Simulation summary

TM predicts that TiCu3 (Pmmn) has a calculated band-gap energy of 0.0 eV.
r2SCAN predicts that a (101) film of Th2Ge (about 12 Å thick, with Zn for the outermost Ge) has a calculated band-gap energy of 0.0 eV.
v2-sregTM predicts that a sheet of MnSnSe4 (C2/m) (1 layer) has a calculated band-gap energy of 0.0 eV.
HSE06 gives the (100) surface plane of Ac4CoCl5 (Immm) (8.0 Å thick layer) a calculated band-gap energy of 0.4 eV.